First-principles data

Hf₂La₂O₅S₂ (I4/mmm, #139) was studied in r2SCAN, where its polaron binding energy for holes equals 159 meV.